First-principles data

We ran GGA-PBE on a (0 0 1)-oriented Ti$_{3}$Sn surface (space group Cmcm) (t$_{film}$ = 7.1 Å) and found that its surface energy is 1.63 J m-2.
We ran MS2 on a two-dimensional structure of SnSSe (space group P6$_{3}$mc) (N = 4 layers) (remark: doubtful) and found that its ionization potential is 6.56 eV.